DFT results

Calculations on Mg<sub>2</sub>SnZn<sub>3</sub>S<sub>3</sub>Se<sub>3</sub> [P31m] with PBE+D3(BJ) (remark: doubtful: the cell and its end members may not have kept one structure) yield a mixing energy relative to MgZnSSe and SnZnSSe in the P3m1 structure of 47.92 meV atom⁻¹.